When CuAl3Te5 (P1, triclinic) is calculated with DFT (r2SCAN), the rigidity modulus is 22 GPa and the modulus of elasticity in tension is 55 GPa. We ran r2SCAN+rVV10 on Li2Mg4BiSbTe2 (Cm, monoclinic) and found that its rigidity modulus is 18 GPa and its modulus of elasticity in tension is 46 GPa. When MnAl4N5 (I-4, tetragonal) is calculated with DFT (r2SCAN), the rigidity modulus is 81 GPa and the modulus of elasticity in tension is 214 GPa. We ran DFT (r2SCAN) on AlPSe4 (I-4, tetragonal) and found that its rigidity modulus is 15 GPa and its modulus of elasticity in tension is 37 GPa. We ran DFT (r2SCAN) on full-Heusler Fe2TiGe (Fm-3m, cubic) and found that its rigidity modulus is 149 GPa and its modulus of elasticity in tension is 369 GPa. When V3O4 (Fmmm, orthorhombic) is calculated with r2SCAN+U, the rigidity modulus is 120 GPa and the modulus of elasticity in tension is 299 GPa. When CaCr2O4 (Pmma) is calculated with DFT (r2SCAN), the rigidity modulus is 66 GPa and the modulus of elasticity in tension is 171 GPa. We ran r2SCAN+U on CrTiMoO6 (P21/c, monoclinic) and found that its rigidity modulus is 104 GPa and its modulus of elasticity in tension is 270 GPa. When As2Te3 (P31) is calculated with r2SCAN+rVV10, the rigidity modulus is 16 GPa and the modulus of elasticity in tension is 38 GPa. When LaRhGa4Ge2 (P4/mmm, tetragonal) is calculated with DFT (r2SCAN), the rigidity modulus is 31 GPa and the modulus of elasticity in tension is 83 GPa. When Ti15CrC13 (R3m, rhombohedral) is calculated with DFT-PBEsol, the rigidity modulus is 143 GPa and the modulus of elasticity in tension is 349 GPa. When Nb12MoSn3 (Pmmm, orthorhombic) is calculated with DFT (r2SCAN), the rigidity modulus is 68 GPa and the modulus of elasticity in tension is 181 GPa. We ran r2SCAN+U on MnFeSbO6 (P21/c) and found that its rigidity modulus is 106 GPa and its modulus of elasticity in tension is 272 GPa. We ran DFT-PBEsol on Zr2Fe3Si (P63/mmc, hexagonal) and found that its rigidity modulus is 100 GPa and its modulus of elasticity in tension is 253 GPa. When Rb3UTe4 (P2/c, monoclinic) is calculated with r2SCAN+rVV10, the rigidity modulus is 9 GPa and the modulus of elasticity in tension is 24 GPa. We ran DFT (r2SCAN) on ThRu3B2 (P6/mmm, hexagonal) and found that its rigidity modulus is 110 GPa and its modulus of elasticity in tension is 286 GPa. We ran DFT (r2SCAN) on V2CrNi (P42/mmc, tetragonal) and found that its rigidity modulus is 112 GPa and its modulus of elasticity in tension is 279 GPa. We ran DFT (r2SCAN) on FeSnN2 (Pna21, orthorhombic) and found that its rigidity modulus is 47 GPa and its modulus of elasticity in tension is 128 GPa. When LiCuP2N4 (I-4) is calculated with DFT (r2SCAN), the rigidity modulus is 113 GPa and the modulus of elasticity in tension is 282 GPa. We ran DFT (r2SCAN) on Mg2NiTi5N8 (C2/m, monoclinic) and found that its rigidity modulus is 105 GPa and its modulus of elasticity in tension is 274 GPa. When VAu4 (I4/m, tetragonal) is calculated with DFT (r2SCAN), the rigidity modulus is 39 GPa and the modulus of elasticity in tension is 108 GPa. We ran DFT (r2SCAN) on Cd2NiO2(OH)2 (R-3m, rhombohedral) and found that its rigidity modulus is 36 GPa and its modulus of elasticity in tension is 93 GPa. We ran DFT (r2SCAN) on Pr3Ru2O8 (P4/mmm, tetragonal) and found that its rigidity modulus is 66 GPa and its modulus of elasticity in tension is 171 GPa. We ran DFT (r2SCAN) on TaFe4P2 (P42/mnm, tetragonal) and found that its rigidity modulus is 53 GPa and its modulus of elasticity in tension is 145 GPa. We ran DFT (r2SCAN) on caesium cyanide (R3m, rhombohedral) and found that its rigidity modulus is 7 GPa and its modulus of elasticity in tension is 18 GPa. When Ho2Cu2O5 (Pna21) is calculated with DFT (r2SCAN), the rigidity modulus is 55 GPa and the modulus of elasticity in tension is 146 GPa. When SrCaS2 (R-3m) is calculated with DFT (r2SCAN), the rigidity modulus is 38 GPa and the modulus of elasticity in tension is 94 GPa. We ran DFT (r2SCAN) on L12 Co3Pt and found that its rigidity modulus is 101 GPa and its modulus of elasticity in tension is 260 GPa. We ran r2SCAN+U on dititanium trioxide (Pbcn, orthorhombic) and found that its rigidity modulus is 89 GPa and its modulus of elasticity in tension is 235 GPa. In the lab, Ti2O3 (α-Al2O3 type, R-3c) shows a shear modulus of 93.92 GPa (300 K, Hill average of single-crystal constants, ultrasonic pulse). We ran r2SCAN+rVV10 on NaHg4SbTe3 (P-43m, cubic) and found that its rigidity modulus is 16 GPa and its modulus of elasticity in tension is 41 GPa. When SrFe5OsO11 (Pnma, orthorhombic) is calculated with r2SCAN+U, the rigidity modulus is 80 GPa and the modulus of elasticity in tension is 209 GPa. We ran DFT (r2SCAN) on Li2Co2Rh2Ga5 (R-3m, rhombohedral) and found that its rigidity modulus is 60 GPa and its modulus of elasticity in tension is 153 GPa.